Calculated properties

| Formula | Space group | System | Functional | Remark | Result |
|---|---|---|---|---|---|
| orthorhombic CaY3In2(100) surface | Pmma | terminated by Y2In2 over CaY and, on the other side, terminated by CaY over Y2In2 | DFT-r2SCAN | - | mean surface excess energy per unit area 0.99 J/m²; mean tensile surface stress averaged over in-plane directions 0.9 N/m |
| tetragonal EuSi2(101) surface | I41/amd | terminated by Eu over Si | DFT-r2SCAN | - | E_vac − EF 2.49 eV |
| monoclinic HfMo2O8 | C2/c | vacant Hf site (Va(Hf)) | DFT-HSE06 | - | E(+/0) - E_VBM 1.50 eV; E_CBM - E(+/0) 2.88 eV; E(0/-) - E_VBM 1.79 eV; E_CBM - E(0/-) 2.58 eV; E(-/4-) - E_VBM 2.27 eV; E_CBM - E(-/4-) 2.11 eV |
| trigonal BaBi2O6(10-11) surface | P-31m | terminated by O over O and Bi, from the bulk band edges | DFT-HSE06 | - | E_vac − E_VBM 8.23 eV |
| cubic VRuAs | F-43m | Si substitutional on As (Si(As)) | r2SCAN with HSE06 band edges | - | E(0/-) - E_VBM 0.01 eV; E_CBM - E(0/-) 1.16 eV |
| monoclinic Cu2CdSnTeSe3 | Cm | - | r2SCAN+rVV10 with HSE06 band edges | - | p-type limit of EF − EV 0.02 eV; depth of the n-type pinning level below EC 0.07 eV |
| rhombohedral Al4C3 | - | Ni substitutional on Al (Ni(Al)), 6c position, (x, y, z) = (0, 0, 0.29), growth chemical potentials minimizing the defect's E_form | r2SCAN with HSE06 band edges | - | ΔEf(q = 0) with the Fermi energy at the VBM 3.50 eV; ΔEf(q = -1) with the Fermi energy at the VBM 4.18 eV; ΔEf(q = -2) with the Fermi energy at the VBM 5.63 eV; ΔEf(q = -3) with the Fermi energy at the VBM 7.77 eV |
| wurtzite GaN | P63mc | C–F defect pair (C(Ga)–F(i)) | DFT-HSE06 | C_Ga–F_i can rearrange into a lower defect | net magnetic moment of the defect with charge +1 1 μ_B; net magnetic moment of the defect with charge 0 0 μ_B |
| orthorhombic SrLuCuS3 | Cmcm | Mn substitutional on Cu (Mn(Cu)) | r2SCAN with HSE06 band edges | further charges may be stable | no. of unpaired electrons for defect charge +1 5; no. of unpaired electrons for defect charge 0 4 |
| Mn2TaS6 | C2/m | - | r2SCAN+rVV10 | - | energy of exfoliation 19.1 meV Å⁻²; energy per atom required to isolate a layer from the bulk 63 meV atom⁻¹; exfoliation energy from a more stable stacking 20.5 meV Å⁻²; density of states D(EF) of the free-standing layer 0.18 per eV per atom; work function of the layer 5.56 eV |
| trigonal AlSnSbO6 | P-31c | Mg substitutional on Al (Mg(Al)) | r2SCAN with HSE06 band edges | further charges may be stable | E(0/-) - E_VBM 1.27 eV; E_CBM - E(0/-) 2.29 eV |
| monoclinic PrAl3(BO3)4(11-1) surface | C2/c | terminated by 2 O over O, Al, O and B3O2, from the bulk band edges | DFT-r2SCAN | 4f levels left out | E_vac − E_VBM 7.49 eV |